DFT results

Al6As6BiIn2Sb (space group No. 8) (strained +3% in shear between [100] and [010]) was studied in MACE-MPA-0+D3(BJ) (machine-learned potential), where its energy relative to the unstrained cell equals 1.562 meV/atom and its shear stress equals 0.647 GPa.
Within PET-OMat-S (machine-learned potential), CrPt (space group No. 123) (uniaxially strained by -3% along [001], zero transverse strain) is found to have an energy relative to the unstrained cell of 14.62 meV/atom and a uniaxial stress, positive in tension of -12.23 GPa.
CdGa4P4S (space group No. 160) (biaxially strained by -0.75% in the (10-10) plane) was studied in DFT (r2SCAN), where its energy relative to the unstrained cell equals 1.416 meV/atom and its mean in-plane stress, positive in tension equals -1.330 GPa.
Bi2Fr9Sb (space group No. 71) (biaxially strained by -1.5% in the (010) plane) was studied in PET-MAD-S 1.6 (machine-learned potential) (remark: doubtful: it relaxed to a cell whose proportions differ from the given one's by over 8%), where its energy relative to the unstrained cell equals 2.112 meV/atom and its mean in-plane stress, positive in tension equals -0.352 GPa.